ScO [R-3m], (11-20) surface, 9.8 Å film by N12 → work function 2.48 eV
RuCu2Al3 [P4/mmm], (1 0 1) face, 14.2 Å thick film by hybrid DFT (HSE06) (remark: doubtful: it includes the strain energy of another functional's geometry) → surface energy 2.03 J/m2
K2PdS2 [Cmc21], (0 1 0) face, 11.5 Å thick film by DFT-PBEsol → surface energy 0.53 J/m2
TiW2NbO8 [Pmmm], neutral W vacancy (site 2 of 2), 36-atom cell by DFT (r2SCAN) → density of states within about 0.4 eV of the Fermi level 0.420 states/eV per atom
Sn3S4Se2 [R3], 2D sheet, 3-layer by r²SCAN+D3(BJ) → electron effective mass 0.37 m_e
MoWPt6Cu4 [I4/mmm] by DFT (LDA) (remark: doubtful: it includes the strain energy of another functional's geometry) → energy of mixing from MoPt3Cu2 and WPt3Cu2 in the P4/mmm structure -2.004 meV/atom
KSrRhH6 [F-43m], (1 1 0) face, 10.8 Å thick film by hybrid DFT (HSE06) → calculated smallest direct gap 4.369 eV
Y3Fe2Ge7 [P2/m] by DFT (r2SCAN) → lattice constant a 4.181 Å, lattice constant b 4.207 Å, lattice constant c 12.65 Å
HfAu4Ga [Cmmm], (100) surface, 7.3 Å film by DFT-PBEsol → density of states within about 0.2 eV of the Fermi level 0.445 states/eV per atom
Zr3FeN [Cmcm], (1 1 0) face, 6.2 Å thick film by DFT-PBEsol → work function 3.05 eV
Nb5BGe3 [P63/mcm], antimony atom occupying a germanium lattice site (SbGe), 16.7% Sb-doped by DFT (r2SCAN) → lattice constant a 7.810 Å, lattice constant c 5.373 Å, mean distance from the doped site to its 13 nearest neighbours 2.969 Å, change in volume per atom 2.456 %
Co2Cu5Al5 [P3m1], Pt substituting for Co (next to 6 Al and 6 Co), 25% Pt by mBEEF → density of states within about 0.4 eV of the Fermi level 0.371 states/eV per atom, spin polarisation near the Fermi level -10.63 %, net spin moment of the cell 3.61 μB, largest spin moment on one atom 1.449 μB
NbW2C3 [P-6m2], nitrogen atom occupying a carbon lattice site (NC) (next to 6 W), 1 out of 12 by DFT (r2SCAN) → lattice constant a 2.946 Å, lattice constant c 8.566 Å, mean distance from the doped site to its 6 nearest neighbours 2.219 Å, change in volume per atom -0.388 %
MoRh2Zn [P4/mmm] by DFT-PBEsol → density of states within about 0.2 eV of the Fermi level 0.599 states/eV per atom, mean Fermi velocity 5.443 10⁵ m/s, shear modulus (Hill average) 116.4 GPa, Young's modulus (Hill average) 300.4 GPa, elastic constant C11 428.2 GPa, elastic constant C12 121.0 GPa
Au5In2 [C2/c], (1 1 0) face, 9.6 Å thick film by hybrid DFT (HSE06) → calculated band gap 0.00 eV
Sc4N2Se3 [C2/m], neutral scandium vacancy (VSc) (3-fold site), periodic cell with 27 atoms by DFT-PBEsol → net spin moment of the cell 0.913 μB, largest spin moment on one atom 0.327 μB
Zr6GeBi2 [P-62m] by DFT-PBEsol → formation energy -0.57 eV/atom
MgAlInTe4 [Ama2] by sX-LDA → calculated band gap 1.31 eV
La14InSn [P4/mmm], neutral lanthanum vacancy (VLa) (site 2 of 5), 32-site supercell, all Δμ = 0 relative to the elemental phases by PET-OMat-S (machine-learned potential) → formation energy 1.32 eV
Ga2AlP3 [Cc], neutral aluminum vacancy (VAl), periodic cell with 48 atoms by WC (remark: doubtful: the moment doesn't fit the electron count, so bands are partly filled on this k-mesh) → calculated widest gap near the Fermi level 1.157 eV, calculated gap between filled and empty levels 0.000 eV
Cu7AuIn [Imm2] by DFT (r2SCAN) → calculated band gap 0.00 eV
ZrCuGe [P4/nmm], Ni substituting for Cu, 1 in 8 by DFT-PBEsol → substitution energy -0.44 eV
Sr2ZnGa3Al4 [P-4m2], Cd substituting for Ga (4-fold site), 1 in 12 by DFT-PBEsol → density of states within about 0.4 eV of the Fermi level 0.261 states/eV per atom
ScIn2GaO6 [Cm], neutral O interstitial, 30-atom cell by HSEsol → calculated widest gap near the Fermi level 3.591 eV, calculated gap between filled and empty levels 3.591 eV
FeCo5Ga4 [P4/mmm], (1 1 0) face, 4.0 Å thick film by hybrid DFT (HSE06) (remark: doubtful) → work function 4.46 eV
ordered MoSe0.75Te1.25 [Pm], bismuth atom occupying a selenium lattice site (BiSe) (site 3 of 3), 1 out of 6 by r²SCAN+rVV10 → lattice constant a 5.987 Å, lattice constant b 3.468 Å, lattice constant c 14.02 Å, mean distance from the doped site to its 3 nearest neighbours 2.871 Å, change in volume per atom 0.818 %
La6SbBiAs4 [C2] by DFT (r2SCAN) (remark: doubtful: it includes the strain energy of another functional's geometry) → energy of mixing from La6SbBi5 and La6SbAs5 in the C2/m structure 18.32 meV/atom
Cd2HgSeTe2 [Cm] by DFT-PBEsol → volume 32.2 Å³/atom
MgAg2In [Fm-3m] by PET-OMat-S (machine-learned potential) → volume 19.2 Å³/atom
Lu2O2Se [P63/mmc], (11-20) surface, 7.4 Å film by DFT-PBEsol → ionization potential 5.02 eV
Sc5Ga2Sn [Fmmm], Pb substituting for Sn, 1 in 4 by N12 (remark: doubtful: it includes the strain energy of another functional's geometry) → substitution energy 0.81 eV
HfGe3O8 [C2/m], indium atom occupying a germanium lattice site (InGe) (site 2 of 2), 1 out of 9 by DFT-PBEsol → substitution energy 2.25 eV